Calculated properties

the gas-phase protolysis SiH2INH2 + NH3 → SiH2(NH2)2 + HI / PBE0-D3(BJ)//ωB97X-D3(BJ) (remark: the same calculation in ωB97M-V missed its lab check on activation energies; a lower saddle may exist) / 298 K enthalpy of the transition structure for elementary step 2 of 2 on the singlet PES relative to infinitely separated reactants -0.5 kJ/mol
the gas-phase ligand exchange ZrF4 + BCl3 → ZrClF3 + BCl2F / r2SCAN-D4//ωB97X-D3(BJ) (remark: not checked against measurements) / 298 K enthalpy of the transition structure for elementary step 1 of 2 on the singlet PES relative to infinitely separated reactants -10.9 kJ/mol
vapor-phase GeH2 insertion into a bond of RhCl3 producing Rh(GeH2Cl)Cl2 / PBE0-D3(BJ)//ωB97X-D3(BJ) (remark: the same calculation in ωB97M-V missed its lab check on activation energies; a ground state's spin is unsure) / 298 K enthalpy of the transition structure for elementary step 2 of 2 on the singlet PES relative to infinitely separated reactants -324.0 kJ/mol
gas-phase reaction Ta(OH)<sub>2</sub>Br<sub>3</sub> + H<sub>2</sub>O → Ta(OH)<sub>3</sub>Br<sub>2</sub> + HBr / PW6B95-D3(BJ)//ωB97X-D3(BJ) (remark: the same calculation in ωB97M-V missed its lab check on activation energies; a lower saddle may exist) / 298 K enthalpy of the transition structure for elementary step 2 of 2 on the singlet PES relative to infinitely separated reactants -1.8 kJ/mol
gas-phase oxygen atom transfer (OAT) reaction of Ir(CH<sub>2</sub>CHCH<sub>2</sub>)(CO)<sub>2</sub> with N<sub>2</sub>O forming IrO(CH<sub>2</sub>CHCH<sub>2</sub>)(CO)<sub>2</sub> and N<sub>2</sub> / ωB97M-V//ωB97X-D3(BJ) (remark: this method missed its lab check on activation energies; a far lower saddle may exist) / 298 K enthalpy of the transition structure for elementary step 1 of 2 on the singlet PES relative to infinitely separated reactants 177.6 kJ/mol
gas-phase ligand exchange Sc(acac)3 + BH3 → ScH(acac)2 + BH2OC(CH3)(CHC(CH3)(O)), acac: acetylacetonate / PW6B95-D3(BJ)//ωB97X-D3(BJ) (remark: not checked against measurements) / 298 K enthalpy of the transition structure for elementary step 2 of 2 on the singlet PES relative to infinitely separated reactants 90.0 kJ/mol
the gas-phase abstraction Ru(CH3)Cp(CO)2 + O → Ru(CH2)Cp(CO)2 + OH / PBE0-D3(BJ)//ωB97X-D3(BJ) (remark: the same calculation in ωB97M-V missed its lab check on activation energies; one step's saddle wasn't found in DFT) / enthalpy of the transition state at 298 K relative to the separated reactants for step 1 of 2 on the triplet pathway -22.8 kJ/mol
the gas-phase insertion HfF4 + SiF2 → Hf(SiF3)F3 / PBE0-D3(BJ)//ωB97X-D3(BJ) (remark: the same calculation in ωB97M-V missed its lab check on activation energies; a lower saddle may exist; part of the path wasn't followed, so the barrier may be higher; a far lower saddle may exist) / 298 K enthalpy of the transition structure for elementary step 2 of 2 on the singlet PES relative to infinitely separated reactants -5.9 kJ/mol
gas-phase ligand exchange Mo(CH2CHCH2)Cp(CO)2 + BCl<sub>3</sub> → MoCpCl(CO)2 + BCl<sub>2</sub>CH<sub>2</sub>CHCH<sub>2</sub> / r2SCAN-D4//ωB97X-D3(BJ) (remark: not checked against measurements) / 298 K enthalpy of the transition structure for elementary step 1 of 2 on the singlet PES relative to infinitely separated reactants 58.2 kJ/mol
gas-phase oxidative addition Ru(acac)2(CO) + HI → RuH(acac)2I(CO), acac: acetylacetonate / r2SCAN-D4//ωB97X-D3(BJ) (remark: the same calculation in ωB97M-V missed its lab check on activation energies) / 298 K enthalpy of the transition structure for elementary step 1 of 2 on the singlet PES relative to infinitely separated reactants -35.1 kJ/mol
the gas-phase silylation Ir(Me-amd)(CO)2 + Si2H6 → Ir(SiH3)(CO)2 + SiH3N(C(CH3)(NCH3))(CH3), Me-amd: N,N'-dimethylacetamidinate / r2SCAN-D4//ωB97X-D3(BJ) (remark: not checked against measurements) / 298 K enthalpy of the transition structure for elementary step 1 of 2 on the singlet PES relative to infinitely separated reactants 34.6 kJ/mol
gas-phase silylation Ir(cod)Cp + SiH4 → Ir(SiH3)(cod) + CpH, cod: 1,5-cyclooctadiene / r2SCAN-D4//ωB97X-D3(BJ) (remark: not checked against measurements; a lower saddle may exist) / 298 K enthalpy of the transition structure for elementary step 1 of 2 on the singlet PES relative to infinitely separated reactants 89.5 kJ/mol